DFT results

Within r2SCAN+rVV10, F-43m BN(110) on Ia-3 Y2O3(110) is found to have an ideal work of separation of 1.88 J/m2, a minimum distance across the interface d_min of 1.47 angstrom and a dipole potential step across the interface of 3.14 eV.
Within r2SCAN+rVV10, the YPt3(110) [Pm-3m]/YN(100) [Fm-3m] interface is found to have a minimum distance across the interface d_min of 2.07 angstrom and a dipole potential step across the interface of 1.32 eV.
Within r2SCAN+rVV10, 1L-phosphorene in contact with In(001) is found to have an unrelaxed separation energy per unit area of 0.450 J/m2, a vertical separation d_z at the interface of 3.15 angstrom, a contact work function of 4.05 eV and a VL shift on addition of the two-dimensional layer of 0.295 eV.
In2AlP3 [I-4m2] was studied in an estimate of the branch point (r2SCAN+rVV10), where its E_BP − E_VBM equals 0.58 eV.